Simulation summary

Task: estimate the r²SCAN+rVV10 result for a surface F atom (bonded to Hf; accepting an H bond from O; 0.7 Å below the adsorbate-free surface's top heavy atom; one of 2 alike) beside intact adsorbed HCOOH on F-terminated amorphous HfO2 (6.7 F nm⁻²) (coverage 0.84 per nm²) (remark: one small patch, and a learned potential made the glass; the surface is metastable, as it has a lower form; at best metastable, as a reacted form is lower; a bond of the surface opens).
Answer: r(F-Hf) 2.01 Å and H···A hydrogen-bond length (accepted from O) 1.44 Å